HISS run on YPd6Sb (P4/mmm, #123) finished: N(E) within ~0.2 eV of EF = 0.397 states/eV per atom
HISS run on Hg7S5Se2 (R3m, #160), on the lattice of Cd7S5Se2 finished: calculated energy band gap = 0.33 eV
DFT (r2SCAN) run on ordered AlP0.5As0.25Sb0.25 (Pmm2, #25), at 1.5 GPa finished: average volume per atom = 22.7 A^3/atom
DFT-PBEsol run on Nb2CuGe (P4/mmm) finished: E_f = -0.19 eV atom⁻¹
DFT-PBEsol run on Sn3Si11 (R3m, #160) finished: E_f = 0.12 eV atom⁻¹
DFT (r2SCAN) run on SrTiF6 (R-3m, #166), -2.25% biaxial strain in the (0001) plane finished: average volume per atom = 12.5 A^3/atom
PET-MAD-S 1.6 (machine-learned potential) run on CsCaLaI6 (P312, #149) finished: average volume per atom = 54.3 A^3/atom
DFT-PBEsol run on Mg2Cd3SeTe4 (R3m), +0.8% biaxial strain in the (10-10) plane finished: average volume per atom = 32.7 A^3/atom
HSE06+D3(BJ) run on ordered Ti0.25Zr0.75S0.25Se1.75 (P3m1, #156) finished: E_f = -1.51 eV atom⁻¹
PET-OMat-S (machine-learned potential) run on TaAsP (P4/nmm, #129) (remark: without LO-TO splitting) finished: top zone-centre optical mode = 330 cm^-1
DFT-PBEsol run on NbAu3 (P4/mmm, #123) finished: single-crystal elastic constant C13 = 167.5 GPa, single-crystal elastic constant C33 = 233.2 GPa, single-crystal elastic constant C44 = 69.74 GPa, Poisson's ratio (Hill) = 0.380, polycrystalline longitudinal sound velocity = 3.859 km s⁻¹, transverse sound velocity vt of the polycrystalline aggregate = 1.697 km s⁻¹
DFT (r2SCAN) run on BaMgGa2Al (I-4m2) finished: N(E) within ~0.2 eV of EF = 0.332 states/eV per atom
HISS run on chalcopyrite CuGaSe2 (I-42d, #122), +1% biaxial strain in the (100) plane, other dimensions held finished: min. optical phonon freq. at Γ (imag. as negative) = 68.79 cm^-1
DFT-PBEsol run on K2Na2PbO4 (C2/m) (remark: without LO-TO splitting) finished: top zone-centre optical mode = 450 cm^-1
DFT-PBEsol run on Co3Ir3Ni2Si4 (I-42m) finished: N(E) within ~0.4 eV of EF = 0.877 states/eV per atom, polycrystalline shear modulus in the Voigt-Reuss-Hill approximation = 66.73 GPa, E_Hill = 181.8 GPa, max. Γ phonon freq. (computed cell) = 420.4 cm^-1, alloy formation enthalpy from the P-4m2 parent compounds Ir3NiSi2 and Co3NiSi2 = 24.32 meV per atom, Poisson's ratio (Hill) = 0.362
DFT (r2SCAN) run on ordered Zn0.75Cd0.25S0.5Se0.5 (Cm, #8) finished: average volume per atom = 22.6 A^3/atom